r2SCAN gives CaWN3 in C2/m a closest N–N contact distance of 1.33 Å, a shortest W–N bond length of 1.77 Å and a shortest Ca–N bond length of 2.33 Å.
r2SCAN gives Sm3Ru4Ge13 in Pm-3n a shortest Ru–Ge bond length of 2.48 Å, a closest Ge–Ge contact distance of 2.65 Å and a shortest Sm–Ru bond length of 3.20 Å.
r2SCAN+rVV10 gives Br6PuRbSr in P-31c a shortest Pu–Br bond length of 2.88 Å, a shortest Sr–Br bond length of 3.04 Å and a shortest Rb–Br bond length of 3.38 Å.
r2SCAN+rVV10 gives AgFO2 in Cmcm a closest O–O contact distance of 1.22 Å and a shortest Ag–F bond length of 2.17 Å.
r2SCAN+rVV10 gives C10H14Cl6S2Sb2 in P21/c a shortest C–H bond length of 1.08 Å, a shortest H–S bond length of 1.35 Å, a closest C–C contact distance of 1.39 Å and a shortest Sb–Cl bond length of 2.40 Å.
r2SCAN gives Ca8Pd2Sb in C2/m a shortest Ca–Pd bond length of 2.98 Å and a shortest Ca–Sb bond length of 3.28 Å.
r2SCAN gives AuCu2Si in Pmm2 a closest Cu–Cu contact distance of 2.48 Å, a shortest Cu–Si bond length of 2.48 Å and a shortest Au–Si bond length of 2.62 Å.
r2SCAN gives Li4O6ReZn in C2 a shortest Re–O bond length of 1.87 Å, a shortest Li–O bond length of 2.05 Å and a shortest Zn–O bond length of 2.07 Å.
r2SCAN predicts that VNiPd in Pmmm has a closest Ni–Ni contact distance of 2.45 Å, a shortest V–Ni bond length of 2.55 Å and a shortest V–Pd bond length of 2.61 Å.
r2SCAN gives CuO8P2SrZn in P-1 a shortest P–O bond length of 1.51 Å, a shortest Cu–O bond length of 1.92 Å, a shortest Zn–O bond length of 1.96 Å and a shortest Sr–O bond length of 2.51 Å.
r2SCAN gives Bi2InPd7Te2 in I4/mmm a shortest Pd–Te bond length of 2.68 Å, a shortest Pd–Bi bond length of 2.71 Å and a shortest Pd–In bond length of 2.82 Å.
r2SCAN gives Ca3Cu2Ni7 in R-3m a shortest Ni–Cu bond length of 2.45 Å, a closest Ni–Ni contact distance of 2.48 Å, a shortest Ca–Ni bond length of 2.86 Å and a shortest Ca–Cu bond length of 2.87 Å.
r2SCAN+rVV10 gives C10H10BiN11 in Cmc2_1 a shortest C–H bond length of 1.08 Å, a closest N–N contact distance of 1.15 Å, a shortest C–N bond length of 1.34 Å and a shortest Bi–N bond length of 2.31 Å.
r2SCAN gives Au2SnZn2 in I4/mmm a shortest Au–Zn bond length of 2.63 Å and a shortest Au–Sn bond length of 3.04 Å.
r2SCAN+U predicts that CoNa2O10Si4 in P-1 has a shortest Si–O bond length of 1.57 Å, a shortest Co–O bond length of 2.01 Å and a shortest Na–O bond length of 2.31 Å.
r2SCAN predicts that K2Sn(OH)6 in R-3 has a shortest O–H bond length of 0.98 Å, a shortest Sn–O bond length of 2.07 Å and a shortest K–O bond length of 2.77 Å.